First-principles data

With r2SCAN, we obtain for TaCo₃B₂ (P2₁/m) (remark: the magnetic order is undecided) a max. atomic moment of 1.28 Bohr magnetons, a magnetisation μ_0M of 0.00 T, an abs(P(E_F)) of 0.00 % and a min(E_non-FM) − E_FM of -1 meV per magnetic atom.
Calculations on Hf4Fe7Co (P-62m) with r2SCAN yield a max. atomic moment of 2.60 Bohr magnetons, a magnetisation μ_0M of 0.98 T, an abs(P(E_F)) of 12 % and a min(E_non-FM) − E_FM of 77 meV per magnetic atom.
Calculations on BaLa₂MnO₆ (P2₁) with r2SCAN+U yield a max. atomic moment of 2.59 Bohr magnetons, a magnetisation μ_0M of 0.00 T and a min(E_non-FM) − E_FM of -1 meV per magnetic atom.
With r2SCAN, we obtain for AgScIr₂O₆ (C2/m) (remark: the magnetic order is undecided) a max. atomic moment of 0.09 Bohr magnetons, a magnetisation μ_0M of 0.01 T, an abs(P(E_F)) of 2 % and a min(E_non-FM) − E_FM of 0.0 meV per magnetic atom.
With r2SCAN, we obtain for Cr₃Ni₃Pd (Cmmm) a max. atomic moment of 2.95 Bohr magnetons, a magnetisation μ_0M of 0.14 T and an abs(P(E_F)) of 4 %.
Calculations on Fe₃Sb₂ (P6₃/mmc) with r2SCAN+rVV10 yield a max. atomic moment of 2.75 Bohr magnetons, a magnetisation μ_0M of 1.11 T, an abs(P(E_F)) of 63 % and a min(E_non-FM) − E_FM of 18 meV per magnetic atom.
Calculations on Sr₂MnO₃ (Pca2₁) with r2SCANh yield a max. atomic moment of 3.89 Bohr magnetons, a magnetisation μ_0M of 0.00 T and a min(E_non-FM) − E_FM of -96 meV per magnetic atom.
Calculations on Li3MnGe4As2 (Pmmn) with r2SCAN yield a max. atomic moment of 3.89 Bohr magnetons, a magnetisation μ_0M of 0.00 T, an abs(P(E_F)) of 0.00 % and a min(E_non-FM) − E_FM of -493 meV per magnetic atom.
With r2SCAN, we obtain for FeNbO₄ (C2/m) a max. atomic moment of 3.81 Bohr magnetons, a magnetisation μ_0M of 0.00 T and a min(E_non-FM) − E_FM of -127 meV per magnetic atom.
With r2SCAN, we obtain for Mn₂CoB (C2/m) a max. atomic moment of 3.02 Bohr magnetons, a magnetisation μ_0M of 0.00 T, an abs(P(E_F)) of 0.00 % and a min(E_non-FM) − E_FM of -71 meV per magnetic atom.
Calculations on Al₂VO₄ (Cmcm) with r2SCAN+U yield a max. atomic moment of 2.13 Bohr magnetons, a magnetisation μ_0M of 0.00 T and a min(E_non-FM) − E_FM of -278 meV per magnetic atom.
With HSE06, we obtain for Ba2Ni2O5 (R32) a max. atomic moment of 1.91 Bohr magnetons, a magnetisation μ_0M of 0.00 T and a min(E_non-FM) − E_FM of -76 meV per magnetic atom.
With r2SCAN, we obtain for Ru₂AgGe (Fm-3m) a max. atomic moment of 0.59 Bohr magnetons, a magnetisation μ_0M of 0.26 T, an abs(P(E_F)) of 35 % and a min(E_non-FM) − E_FM of 9 meV per magnetic atom.
With r2SCAN, we obtain for Ru₃O₅(OH) (Pmn2₁) a max. atomic moment of 0.65 Bohr magnetons, a magnetisation μ_0M of 0.00 T and an abs(P(E_F)) of 0.00 %.
With r2SCAN+U+rVV10, we obtain for NiCo₂SnO₆ (Pc) a max. atomic moment of 1.64 Bohr magnetons, a magnetisation μ_0M of 0.00 T and a min(E_non-FM) − E_FM of -19 meV per magnetic atom.
With r2SCAN+rVV10, we obtain for NbMn₂ Laves phase a max. atomic moment of 2.91 Bohr magnetons, a magnetisation μ_0M of 0.00 T and an abs(P(E_F)) of 0.00 %.
Calculations on NiTiSiO₅ (P2₁/c) with r2SCAN+U yield a max. atomic moment of 1.70 Bohr magnetons, a magnetisation μ_0M of 0.00 T and a min(E_non-FM) − E_FM of -1 meV per magnetic atom.
With r2SCAN+rVV10, we obtain for Co₃In₂P₄ (P2₁/m) (remark: the magnetic order is undecided) a max. atomic moment of 0.19 Bohr magnetons, a magnetisation μ_0M of 0.03 T, an abs(P(E_F)) of 30 % and a min(E_non-FM) − E_FM of 3 meV per magnetic atom.
With r2SCAN, we obtain for MgScN (R-3m) (remark: the magnetic order is undecided) a max. atomic moment of 0.34 Bohr magnetons, a magnetisation μ_0M of 0.00 T, an abs(P(E_F)) of 0.00 % and a min(E_non-FM) − E_FM of -1 meV per magnetic atom.
With r2SCAN, we obtain for D022 VPd₃ (I4/mmm) a max. atomic moment of 1.61 Bohr magnetons, a magnetisation μ_0M of 0.00 T, an abs(P(E_F)) of 0.00 % and a min(E_non-FM) − E_FM of -80 meV per magnetic atom.
With r2SCAN+rVV10, we obtain for CoAu₂Mo₂Te₅ (P-1) (remark: the magnetic order is undecided) a max. atomic moment of 1.26 Bohr magnetons, a magnetisation μ_0M of 0.05 T, an abs(P(E_F)) of 55 % and a min(E_non-FM) − E_FM of 4 meV per magnetic atom.
Calculations on Pr₂PdGeRu₂O₁₂ (P312) with r2SCAN+rVV10 (remark: 4f moments left out) yield a max. atomic moment of 1.57 Bohr magnetons, a magnetisation μ_0M of 0.00 T and a min(E_non-FM) − E_FM of -15 meV per magnetic atom.
Calculations on V₄MnNiIrSn (Pmm2) with r2SCAN yield a max. atomic moment of 3.35 Bohr magnetons, a magnetisation μ_0M of 0.00 T and an abs(P(E_F)) of 0.00 %.
With r2SCAN, we obtain for Ni₂AlZr₂N₅ (P1) a max. atomic moment of 1.51 Bohr magnetons, a magnetisation μ_0M of 0.11 T and a min(E_non-FM) − E_FM of -149 meV per magnetic atom.